- ilmenite CdSnO3 (R-3): AM05 (remark: doubtful) one-third of the trace of the high-frequency dielectric tensor 4.814, orientationally averaged refractive index in the long-wavelength limit 2.194